Computed values

crystal & space group & case & functional & r2SCAN+U energy of the highest occupied 4f state [eV] & lowest-lying empty 4f level position calculated with r2SCAN + Hubbard U [eV] \\
\hline
neodymium hafnate pyrochlore & - & U: 5, valence: 3 & r²SCAN+U, with Nd³⁺ and U = 5 eV & -2.4 & 4.5 \\
Gd$_{3}$O$_{12}$Y$_{5}$ & P1 & U: 5, valence: 3 & r²SCAN+U, with Gd³⁺ and U = 5 eV & -4.4 & 7.3 \\
Eu$_{3}$OPb & Pm$\bar{3}$m & U: 5, valence: 2 & r²SCAN+U, with Eu²⁺ and U = 5 eV & -1.8 & 8.6 \\
CaGd4O7 & P-1 & U: 5, valence: 3 & r²SCAN+U, with Gd³⁺ and U = 5 eV & -4.6 & 7.0 \\